[DFT (PBE)] 2H-GaP(101̄0), 13.4 Å slab: E_surf = 0.64 J m⁻² [observed: GaP (F-43m): surface energy = 2 J/m² (single crystal, (111) face, indentation bend fracture)]
[DFT (PBEsol)] zinc-blende AlP(110) (F4̄3m, #216), 5.8 Å slab (remark: doubtful: it includes the strain energy of another functional's geometry): E_surf = 1.05 J m⁻²